compound & symmetry & system & theory & cell volume per atom [Å³/atom] \\
\hline
orthorhombic SnSi2CGe2 & Imm2 & +2.4% biaxial strain in the (001) plane & PET-OMat-S (machine-learned potential) & 20.2 \\